Calculated properties

We ran DFT-r2SCAN on ilmenite-type zinc metastannate (R-3, no. 148) and found that its cell volume per atom is 11.4 Å³ per atom.
We ran MACE-MPA-0 (machine-learned potential) on MoWPt8 (P4/m) and found that its B0 is 288 GPa.
When BaSr2MgAg2 (I4mm, no. 107) is calculated with DFT-PBEsol, the polycrystalline longitudinal sound velocity is 3.006 km s⁻¹, the polycrystalline shear wave velocity is 1.643 km s⁻¹ and the elastic-constant Debye temperature TD is 172.3 K.
We ran Tersoff (force field) on zinc blende ZnO (+2.4% [001] uniaxial strain) and found that its energy difference ΔE with respect to the unstrained lattice is 2.661 meV atom⁻¹ and its σ_uniaxial (tensile > 0) is 3.239 GPa.
We ran r2SCAN+SOC on In2AsN (P4/mmm, no. 123) (P = 6 GPa) and found that its DOS near EF (about ±0.2 eV) is 0.372 states/eV per atom and its average band velocity magnitude at EF is 5.282 10⁵ m/s.
We ran BLYP on LiZn2GaO4 (I-42m, no. 121) and found that its cell volume per atom is 12.2 Å³ per atom.
When HfAg2 (P4/nmm) is calculated with DFT-r2SCAN, the theoretical E_gap is 0.00 eV.
We ran DFT-r2SCAN on SnMo3S5Te3 (P3m1) (remark: doubtful) and found that its DOS near EF (about ±0.4 eV) is 0.188 states/eV per atom.
When CdSnTeO6 (P312) is calculated with DFT-PBEsol, the E_f is -1.31 eV atom⁻¹.
We ran B3LYP on In3GaN4 (I-42m, no. 121) ((001) biaxial strain, ε∥ = +3%, ε⊥ = 0) and found that its theoretical E_gap is 0.98 eV.
We ran SevenNet-l3i5 (machine-learned potential) on SrAlGaGe2O8 (P3) and found that its E_f is -2.23 eV atom⁻¹.
When Al3BN2As2 (Cm, no. 8) is calculated with DFT (LDA), the cell volume per atom is 13.6 Å³ per atom.
When In2CO (R-3m) is calculated with BEEF-vdW, the DOS near EF (about ±0.2 eV) is 0.158 states/eV per atom.
When LaIr3Pt2 (P6/mmm, no. 191) is calculated with r2SCAN+rVV10, the cell volume per atom is 18.0 Å³ per atom.
We ran DFT-r2SCAN on In5Ga2P7 (I-4m2) and found that its cell volume per atom is 24.1 Å³ per atom.
We ran r2SCAN+SOC on B5P3BiSb (R3m, no. 160) and found that its theoretical E_gap is 0.00 eV.
We ran PET-OMAD-S (machine-learned potential) on Ga3Al2P4Sb (R3m, no. 160) and found that its E_f is -0.37 eV atom⁻¹.
We ran GFN1-xTB (tight binding) on In3AlP3Sb (R3m) and found that its softest optical mode frequency at q = 0 (negative if unstable) is -63.69 1/cm.
When Ag2Au (I4/mmm, no. 139) is calculated with PET-OMat-S (machine-learned potential) (remark: without LO-TO splitting), the highest-frequency Γ mode without LO–TO splitting is 144 1/cm.
We ran TASK on Rb2NaAlCl6 (Fm-3m) and found that its median optical transition energy is 13.05 eV.
When GaSnO3 (P-31m, no. 162) is calculated with DFT-PBEsol, the B0 is 109 GPa.
When Au3Zn (P63/mmc) is calculated with MACE-MPA-0 (machine-learned potential), the softest optical mode frequency at q = 0 (negative if unstable) is 17.98 1/cm.
When barium selenide (P6_3/mmc, no. 194) is calculated with DFT-PBEsol, the elastic stiffness c33 is 88.56 GPa, the elastic stiffness c44 is 24.21 GPa, the VRH Poisson's ratio is 0.277, the polycrystalline longitudinal sound velocity is 3.565 km s⁻¹, the polycrystalline shear wave velocity is 1.980 km s⁻¹ and the elastic-constant Debye temperature TD is 201.4 K.
We ran rVV10 on Ir2SeSF2 (Pm, no. 6) and found that its cell volume per atom is 17.1 Å³ per atom.
We ran DFT-r2SCAN on Ti3TaIn2 (P4/mmm, no. 123) and found that its ρ(300 K) is 37.0 μΩ cm.
We ran DFT-PBEsol on Zn3HgW2O8 (P1) (+2.4% uniaxial strain along [001], other dimensions held) and found that its energy difference ΔE with respect to the unstrained lattice is 2.113 meV atom⁻¹ and its σ_uniaxial (tensile > 0) is 1.987 GPa.
When beryllium selenide (P4/nmm, no. 129) is calculated with r2SCANh, the theoretical smallest direct gap is 3.707 eV. When BeSe (zincblende, F-43m) is measured, the smallest direct gap is 5.5 eV (direct gap at zone centre).
When TiNbVW (F-43m, no. 216) is calculated with DFT-PBEsol, the elastic stiffness c44 is 43.37 GPa, the VRH Poisson's ratio is 0.381, the polycrystalline longitudinal sound velocity is 5.118 km s⁻¹, the polycrystalline shear wave velocity is 2.245 km s⁻¹ and the elastic-constant Debye temperature TD is 302.8 K.
We ran DFT-PBEsol on calcium molybdate (Cmcm, no. 63) and found that its E_f is -2.56 eV atom⁻¹. As measured, CaMoO4 (I41/a) has a formation enthalpy of -369.5 kcal/mol (298 K).
When CuHf2As3 (P-4m2, no. 115) is calculated with DFT-PBEsol, the cell volume per atom is 17.5 Å³ per atom.
We ran rVV10 on beta-titanium tribromide (P = 2 GPa) (remark: doubtful: the k-mesh, or the interpolation on it, may be too coarse) and found that its DOS near EF (about ±0.2 eV) is 0.862 states/eV per atom, its near-EF spin polarization is 44.84 % and its maximum spin magnetic moment on a single atom is 0.122 μ_B.
We ran DFT-r2SCAN on Ca2RhPt3 (R-3m, no. 166) (+4.5% [1-100]/[0001] shear strain) and found that its DOS near EF (about ±0.2 eV) is 0.383 states/eV per atom, its energy difference ΔE with respect to the unstrained lattice is 7.605 meV atom⁻¹ and its shear stress is 2.945 GPa.